Computed values

* O vacancy near an interface of the HfO2/SiO2/Si(001) stack, 0.1 Å into the amorphous HfO2 from interface 3, the second interface of SiO2 with HfO2, at a site bonded to 2 Hf + 1 Si: HSE06 (remark: one site in one model; a metastable level; a lower structure may be missing; this method missed its lab check; includes rebonding) total mass-weighted displacement, +2/+1 6.7 amu^½ Å
* near-interface Al_Zr in an a-ZrO2/a-Al2O3 stack, 0.7 Å into the amorphous ZrO2 from interface 1, at a site bonded to 7 O: HSE06 (remark: one site in one model; a metastable level; includes a wider rearrangement of the stack; not converged with the cell's size; this method missed its lab check; includes rebonding) total mass-weighted displacement, 0/-1 16.0 amu^½ Å
* alpha-quartz SiO2, fluorine interstitial (F_i), net spin 0 μB at charge +1 and 1 μB at charge 0, in a metastable form at charge 0: HSE06 (remark: the same atoms are lower as another defect) offset ΔQ of the potential energy curve minima for charge states +1 and 0 3.10 amu^½ Å, largest atom displacement on changing charge state, +1/0 0.32 Å
* N_i near the SiO2/Si3N4 interface, 1.2 Å into the amorphous SiO2 from interface 1, bonded to 1 N at charge +3, bonded to 3 Si at charge -3: HSE06 (remark: one site in one model; includes a wider rearrangement of the stack; the defect moves or rebonds away from this site; not converged with the cell's size; its depth differs with its charge; this method missed its lab check; includes rebonding) total mass-weighted displacement, -1/-3 29.4 amu^½ Å
* H interstitial near where pseudomorphic In0.5Ga0.5As meets the (001) face of InP, 7.0 Å into the InP from interface 1, bonded to 1 P at charge +1, bonded to 1 In at charge -1: HSE06 (remark: one site in one model; one charge is only metastable; its depth differs with its charge; this method missed its lab check; includes rebonding) total mass-weighted displacement, +1/-1 11.5 amu^½ Å
* wurtzite AlN, antimony replacing nitrogen (Sb_N), net spin 0 μB at charge 0 and 1 μB at charge -1: HSE06 offset ΔQ of the potential energy curve minima for charge states 0 and -1 2.33 amu^½ Å, largest atom displacement on changing charge state, 0/-1 0.19 Å
* m-HfO2, nitrogen–titanium defect pair (N_i–Ti_Hf), net spin 0 μB at charge +3 and 1 μB at charge +2, in a metastable form at charge +3: DD-r2SCAN offset ΔQ of the potential energy curve minima for charge states +3 and +2 2.54 amu^½ Å, largest atom displacement on changing charge state, +3/+2 0.14 Å
* zinc-blende GaAs (F-43m), vacancy–sulfur defect pair (V_As–S_As), net spin 0 μB at charge +2 and 1 μB at charge +1: DD-r2SCAN (remark: one charge is never the lowest (negative U); the pair isn't bound at some charges) offset ΔQ of the potential energy curve minima for charge states +2 and +1 9.02 amu^½ Å, largest atom displacement on changing charge state, +2/+1 0.81 Å
* ZnGaInO4 (P2/m), lithium–lithium defect pair (Li_Zn–Li_Zn), with its cations ordered, net spin 0 μB at charge 0 and 1 μB at charge -1, in a metastable form at charge -1: HSE06 offset ΔQ of the potential energy curve minima for charge states 0 and -1 6.76 amu^½ Å, largest atom displacement on changing charge state, 0/-1 1.15 Å
* C on Si's site near the interface of nitrided SiO2 on the polar faces of 4H-SiC, 3.9 Å into the 4H-SiC from interface 2, the C face, (000-1), of 4H-SiC against nitrided SiO2, at a site bonded to 4 C: HSE06 (remark: one site in one model; one charge is only metastable; this method missed its lab check; includes rebonding) total mass-weighted displacement, 0/-2 3.8 amu^½ Å
* ZrHfO4 (Pc), gold replacing hafnium (Au_Hf), net spin 1 μB at charge 0 and 0 μB at charge -1: HISS offset ΔQ of the potential energy curve minima for charge states 0 and -1 3.08 amu^½ Å, largest atom displacement on changing charge state, 0/-1 0.40 Å
* Si vacancy near the HfO2/Si(001) interface, 1.6 Å into the Si from interface 2, the lower (001) face of Si against HfO2, at a site bonded to 4 Si: HSE06 (remark: one site in one model; the defect moves or rebonds away from this site; includes a wider rearrangement of the stack; not converged with the cell's size; a charge may be bound only by the small cell; this method missed its lab check; includes rebonding) total mass-weighted displacement, +1/-1 28.1 amu^½ Å
* β-Si3N4, hydrogen–carbon defect pair (H_i–C_N), on the N site with 3 Si neighbours at a mean 1.74 Å, net spin 1 μB at charge -1 and 0 μB at charge -2, in a metastable form at charge -1: HISS (remark: one charge is never the lowest (negative U); the pair isn't bound at some charges) offset ΔQ of the potential energy curve minima for charge states -1 and -2 1.53 amu^½ Å, largest atom displacement on changing charge state, -1/-2 1.03 Å
* monoclinic ZrO2 (P21/c), Au on Zr's site, net spin 1 μB at charge -4 and 0 μB at charge -5: r2SCAN (remark: it has rearranged away from the named sites; one charge is never the lowest (negative U); an unsure charge correction) offset ΔQ of the potential energy curve minima for charge states -4 and -5 4.77 amu^½ Å, largest atom displacement on changing charge state, -4/-5 0.38 Å
* sapphire (Al2O3), tungsten interstitial (W_i), net spin 1 μB at charge +3 and 2 μB at charge +2, in a metastable form at charge +3: DD-r2SCAN (remark: one charge is never the lowest (negative U); the same atoms are lower as another defect) offset ΔQ of the potential energy curve minima for charge states +3 and +2 0.99 amu^½ Å, largest atom displacement on changing charge state, +3/+2 0.10 Å
* rutile GeO2, cadmium replacing germanium (Cd_Ge), net spin 1 μB at charge -1 and 0 μB at charge -2: HSE06 offset ΔQ of the potential energy curve minima for charge states -1 and -2 0.96 amu^½ Å, largest atom displacement on changing charge state, -1/-2 0.06 Å
* O vacancy near the interface of an amorphous HfO2 layer on a WS2 monolayer, 4.2 Å into the amorphous HfO2 from interface 1, at a site bonded to 3 Hf: HSE06+D3(BJ) (remark: one site in one model; one charge is only metastable; a lower structure may be missing; this method missed its lab check; includes rebonding) total mass-weighted displacement, +2/0 12.4 amu^½ Å
* α-GaN, vacancy–indium defect pair (V_Ga–In_Ga), net spin 2 μB at charge +1 and 3 μB at charge 0: HSE06 (remark: the same atoms are lower as another defect; may be a broken-symmetry spin state; the spin is unsure) offset ΔQ of the potential energy curve minima for charge states +1 and 0 1.92 amu^½ Å, largest atom displacement on changing charge state, +1/0 0.21 Å
* zinc-blende AlAs (F-43m), hydrogen interstitial (H_i), net spin 1 μB at charge 0 and 0 μB at charge -1: DD-r2SCAN (remark: one charge is never the lowest (negative U)) offset ΔQ of the potential energy curve minima for charge states 0 and -1 3.79 amu^½ Å, largest atom displacement on changing charge state, 0/-1 0.44 Å
* hafnon (HfSiO4), antimony replacing hafnium (Sb_Hf), net spin 1 μB at charge -4 and 0 μB at charge -5: r2SCAN (remark: one charge is never the lowest (negative U); it has rearranged away from the named sites; an unsure charge correction) offset ΔQ of the potential energy curve minima for charge states -4 and -5 3.15 amu^½ Å, largest atom displacement on changing charge state, -4/-5 0.21 Å
* Ga vacancy near the interface of SiO2 on polar GaN, 1.2 Å into the GaN from interface 2, the N face, (000-1), of GaN against SiO2, at a site bonded to 4 N: HSE06 (remark: one site in one model; the defect moves or rebonds away from this site; includes a wider rearrangement of the stack; not converged with the cell's size; an unsure charge correction; this method missed its lab check; includes rebonding) total mass-weighted displacement, 0/-3 24.3 amu^½ Å
* bixbyite In2O3 (Ia-3), calcium replacing indium (Ca_In), on the In site with 6 O neighbours at a mean 2.18 Å, net spin 2 μB at charge +1 and 1 μB at charge 0: DD-r2SCAN (remark: the same atoms are lower as another defect) offset ΔQ of the potential energy curve minima for charge states +1 and 0 3.38 amu^½ Å, largest atom displacement on changing charge state, +1/0 0.27 Å
* 4H-SiC (P63mc), vacancy–phosphorus defect pair (V_Si–P_Si), on the hexagonal site of Si and the quasi-cubic site of Si, net spin 2 μB at charge +1 and 3 μB at charge 0, in a metastable form at charge +1: HISS (remark: the same atoms are lower as another defect; may be a broken-symmetry spin state; the spin is unsure) offset ΔQ of the potential energy curve minima for charge states +1 and 0 0.88 amu^½ Å, largest atom displacement on changing charge state, +1/0 0.13 Å
* interstitial O atom in the vicinity of the a-La2O3/a-SiO2 interface, 4.4 Å into the amorphous La2O3 from interface 1, bonded to 2 La + 1 Si at charge +2, bonded to 2 La + 1 Si at charge -2: HSE06 (remark: one site in one model; the defect moves or rebonds away from this site; its depth differs with its charge; this method missed its lab check; includes rebonding) total mass-weighted displacement, +2/0 21.4 amu^½ Å
* diamond-cubic Ge (Fd-3m), Al on Ge's site next to In on Ge's site, net spin 0 μB at charge 0 and 1 μB at charge -1: DD-r2SCAN (remark: the pair isn't bound at some charges) offset ΔQ of the potential energy curve minima for charge states 0 and -1 1.48 amu^½ Å, largest atom displacement on changing charge state, 0/-1 0.08 Å
* c-Si, sodium–carbon defect pair (Na_i–C_Si), net spin 1 μB at charge 0 and 0 μB at charge -1: r2SCAN (remark: one charge is never the lowest (negative U); the pair isn't bound at some charges) offset ΔQ of the potential energy curve minima for charge states 0 and -1 3.08 amu^½ Å, largest atom displacement on changing charge state, 0/-1 0.46 Å
* diamond (C), magnesium–germanium defect pair (Mg_C–Ge_C), net spin 1 μB at charge +1 and 0 μB at charge 0: DD-r2SCAN (remark: it has rearranged away from the named sites) offset ΔQ of the potential energy curve minima for charge states +1 and 0 0.72 amu^½ Å, largest atom displacement on changing charge state, +1/0 0.11 Å
* interstitial O near the interface of amorphous SiO2 on amorphous InGaZnO4, 5.7 Å into the amorphous InGaZnO4 from interface 1, bonded to 1 In + 1 O + 1 Zn at charge +2, bonded to 2 Ga + 1 In + 1 Zn at charge -2: HSE06 (remark: one site in one model; a metastable level; the glass itself may hold the carrier; the defect moves or rebonds away from this site; this method missed its lab check; includes rebonding) total mass-weighted displacement, 0/-1 24.3 amu^½ Å
* anatase TiO2 (I41/amd), vanadium replacing titanium, net spin 1 μB at charge 0 and 2 μB at charge -1: r2SCAN offset ΔQ of the potential energy curve minima for charge states 0 and -1 1.33 amu^½ Å, largest atom displacement on changing charge state, 0/-1 0.09 Å
* zinc-blende InP, antimony replacing indium (Sb_In), net spin 0 μB at charge +2 and 1 μB at charge +1: HISS offset ΔQ of the potential energy curve minima for charge states +2 and +1 1.92 amu^½ Å, largest atom displacement on changing charge state, +2/+1 0.12 Å
* cuprite Cu2O, copper monovacancy (V_Cu), net spin 1 μB at charge 0 and 0 μB at charge -1, in a metastable form at charge 0: DD-r2SCAN offset ΔQ of the potential energy curve minima for charge states 0 and -1 1.46 amu^½ Å, largest atom displacement on changing charge state, 0/-1 0.10 Å
* wurtzite ZnO, hydrogen–tin defect pair (H_i–Sn_Zn), net spin 1 μB at charge +2 and 0 μB at charge +1: DD-r2SCAN (remark: one charge is never the lowest (negative U); the pair isn't bound at some charges) offset ΔQ of the potential energy curve minima for charge states +2 and +1 2.73 amu^½ Å, largest atom displacement on changing charge state, +2/+1 0.31 Å